Computed values

Calculations on substitutional fluorine on the oxygen site (FO) in Al3La9O2 (P-3m1) (1 out of 4) with PBEsol yield a substitution energy of 0.9 eV.
Calculations on Pb4S4SeSr4Te3 (R3m) with LC-ωPBE yield a calculated electronic band gap of 6.4 eV.
Calculations on substitutional tin on the arsenic site (SnAs) (site 1 of 3) in As3Ga3In2Sb2 (Cm) (1 out of 9) with PBEsol (remark: doubtful) yield a substitution energy of 0.9 eV.
Calculations on GePt10Si4(110) surface (C2/m) (slab thickness = 10.7 Å) with HSE06 yield a DOS within ~0.2 eV of EF of 0.324 states/eV per atom.
With HSE06, we obtain for Fe2MnNi2(110) surface (P4/mmm) (slab thickness = 6.9 Å) (remark: doubtful: it includes the strain energy of another functional's geometry) a surface energy σ of 1.7 J/m2.
With HSE06, we obtain for substitutional silver on the magnesium site (AgMg) in GeMgP2 (I-42d) (dopant: Ag, 10%) a calculated largest spacing between adjacent energy levels near the Fermi level of 1.333 eV, a calculated energy gap between occupied and unoccupied states of 0.233 eV, a total magnetization of the cell of 1 μ_B and a maximum local spin moment of 0.136 μ_B. As measured, undoped GeMgP2 (sphalerite, F-43m) has a band gap of 2.0 eV.
Calculations on Ga2NiRh3(110) surface (P4/mmm) (slab thickness = 4.2 Å) with r2SCAN yield a ⟨dNN⟩ of 2.516 Å, a film thickness (nucleus to nucleus) of 2.349 Å and a shortest interatomic distance d_min of 2.465 Å.
With LDA, we obtain for substitutional iridium on the zirconium site (IrZr) in cubic perovskite BaO3Zr (1 out of 8) (remark: doubtful: it includes the strain energy of another functional's geometry) a substitution energy of 8.5 eV.
Calculations on S5Se3Ta4 (Cm) with MS-PBEl (remark: doubtful: it includes the strain energy of another functional's geometry) yield a TaS2–TaSe2 mixing energy (R-3m endmembers as reference) of -0.126 meV/atom.
Calculations on substitutional phosphorus on the silicon site (PSi) (site 2 of 3) in GeSi7 (I-42m) (1 out of 28) with r2SCAN+rVV10 yield a calculated largest spacing between adjacent energy levels near the Fermi level of 0.597 eV and a calculated energy gap between occupied and unoccupied states of 0.000 eV.
With LDA, we obtain for P substituting for Se (site 5 of 5) in Hg6SSe5 (P1) (1 in 10) (remark: doubtful: it includes the strain energy of another functional's geometry) a substitution energy of 0.8 eV.
Calculations on Cu2GeSe2Te(100) surface (Imm2) (slab thickness = 6.1 Å) with PBEsol yield a surface energy σ of 0.4 J/m2.
Calculations on CoNi4Pd(11-20) surface (P3m1) (slab thickness = 3.8 Å) with HSEsol yield a calculated electronic band gap of 0.0 eV.
With r2SCAN, we obtain for BrCa2N(11-20) surface (R-3m) (slab thickness = 7.3 Å) an electron affinity χ of 1.6 eV.
Calculations on Ga3InPSb3(010) surface (P1) (slab thickness = 8.5 Å) with PBEsol yield a surface energy σ of 0.5 J/m2.
Calculations on a neutral tantalum self-interstitial (Ta_i) in Mo3P7Ta2W2 (P3m1) (supercell of 56 atoms) with r2SCAN yield a DOS within ~0.4 eV of EF of 0.380 states/eV per atom.